Crystal, Space group, System, Functional, Remark, Result
Ta_Ru in a-Ru80P20, -, "sample mean, one value per site", PBEsol on r²SCAN geometries, not checked against measurements; a learned potential made the glass, substitution energy (against bulk Ta and bulk Ru) -1.27 eV
(0001) surface of AlN with three fluorine atoms for every four outermost aluminum atoms, -, "Al atom (bonded to 3 C, and to F of the surface) of intact adsorbed AlMe3, at a coverage of 1.00/nm²", r²SCAN ΔSCF on r²SCAN+rVV10 geometries, "its lab check passed, but had no case like this; the slab has an unscreened polarization field; the slab's own field lowers the top's lines by roughly 0.55 eV against the substrate's; its calibration, in a metal, may not carry over; a bond of the surface opens", "core-level Al 2p3/2 binding energy (from the vacuum level of the adsorbate-free surface, calibrated to one measured line) 80.80 eV"
amorphous indium gallium zinc oxide with an atomic ratio of In:Ga:Zn = 3:2:1, -, "In atom (bonded to 5 O; 3.72 Å from the defect) at an O vacancy (charge 0; the missing O was bonded to 1 In and 2 Ga; nearest metals Ga at 1.5 Å, In at 1.9 Å, Ga at 2.2 Å, Ga at 3.4 Å and Ga at 3.5 Å)", r²SCAN, not checked against measurements; a learned potential made the glass; with the core hole its sign may differ, initial-state In 1s binding-energy shift (relative to its element's mean in the defect-free film) 0.12 eV; initial-state In 1s binding-energy shift (relative to the same atom without the defect) 0.01 eV
Ga3AlP4, P-43m, "Sn_P defect, chemically ordered alloy", r²SCAN with HSE06 band edges, this method missed its lab check, highest stable charge 1 e; lowest stable charge -1 e
"SiO2(101) (α-cristobalite, 4.9 single silanols/nm²)", -, "band of the rock of CH2 bonded to C and N (mixed with the C-C stretch of CH2 bonded to C and N; the 3rd highest in wavenumber of 4 such; one mode per cell) at the reacting site after the step O-H* + SiMe3(NC4H8) → O-SiMe2(NC4H8)* + CH4, slab model with a cell area of 1.6 nm²", r²SCAN+rVV10, the product may have lower forms, share of the named motion in the band 22 %
monoclinic ZrO2, -, "Sc_Zr–Y_Zr pair, charge -1, spin 1/2, about C1 symmetry, nucleus: O with 1 Sc at 2.15 Å, 1 Zr at 2.18 Å and 1 Y at 2.36 Å, with the most spin", r²SCAN on HSE06 geometries, this charge is never the stable one; in a test radical the isotropic part was over 25% off the all-electron value, isotropic ¹⁷O hyperfine coupling a -84.9 MHz; axial ¹⁷O hyperfine coupling b (A∥ = a + 2b) -111 MHz
intermediate formed in water when H2F3⁻ cleaves the Si-O bond of Si(OSiH3)(CH3)2-OSiH3 (cluster model of a low-k organosilicate), -, "3 further explicit waters, etchant at 1 mol/L, associative path; at this point: adduct", B3LYP-D4/C-PCM, -, Si-O distance (bond to the leaving group) 1.993 Å; Si-F distance (new bond) 1.775 Å; angle between the new bond and the bond to the leaving group 174 degrees
"O_i defect in amorphous In-Zn oxide, cation ratio In:Zn = 1:1", -, "site hosting a peroxo group at defect charge 0, one O having Zn neighbors at 1.96 and 2.09 Å, its partner Zn at 2.06 Å and In at 2.13 Å", HSE, "a learned potential made the glass; not checked against measurements, and a related check on crystals missed; a single hole may be bound too weakly; one site in one model", effective correlation energy U -1.11 eV